First-principles data

Calculations on rhombohedral ordered In0.4Ga0.4Al0.2P (No. 160) with DFT-PBEsol yield a mean electron mass of 0.10 electron masses. With PW91, we obtain for VWCN (R3m) (+2% uniaxial strain along [0001]) a volume of 10.1 Å³ per atom.